DFT results

DFT-PBEsol predicts that Ti4Fe3Ir (P4/mmm) has a volume of 13.0 Å³ per atom.
DFT-PBEsol predicts that a neutral Se antisite on the S site (site 3 of 3) in Hf₄S₃Se₄Te (Pm, #6) (24-atom supercell, referenced to the pure elements) (remark: doubtful: it includes the strain energy of another functional's geometry) has a formation energy of 0.49 eV.
DFT (LDA) predicts that Sc₂ZrAlC (P4/mmm, #123) has a density of states within about 0.4 eV of the Fermi level of 0.407 states/eV per atom.
DFT-PBEsol gives Na substituting for Gd in hexagonal Gd2O3 (P-3m1) (8.33% Na) a net spin moment of the cell of 75 μB and a largest spin moment on one atom of 6.818 μB.
HSE06+D3(BJ) gives Pt on the Te site in β-gallium(II) telluride (sublattice concentration 1/16) (remark: doubtful: it includes the strain energy of another functional's geometry) a substitution energy of 1.54 eV.
r2SCAN+D3(BJ) predicts that Zr₂TaNbSe₄Te₄ (C2/m, #12) has a density of 6.798 g/cm³, a mean distance to the nearest neighbour of 2.739 Å, a lattice constant a of 26.74 Å, a lattice constant b of 3.734 Å, a lattice constant c of 6.467 Å and a β of the conventional cell of 104.0 °.
DFT-r2SCAN gives Mg4CuAu2Ge (C2/m) a volume of 17.1 Å³ per atom.
DFT-r2SCAN gives Zn4Hf3SnO12 (P-1) an electron effective mass of 0.33 electron masses.
DFT-PBEsol predicts that EuPdGe₃ (I4mm, #107) has a largest spin moment on one atom of 6.755 μB.
HSE12s gives Cd₆SSe₅(101̄0) (P31m, #157) (t_film = 6.4 Å) an ionization energy of 6.49 eV.
HSE06+D3(BJ) predicts that HfZr₂TiS₈ (P3̄m1, #164) has a theoretical widest gap near the Fermi level of 1.237 eV and a theoretical gap between filled and empty levels of 1.237 eV.
HSE12s gives RbHgF₂Br (P2₁/m, #11) a theoretical band gap of 4.03 eV.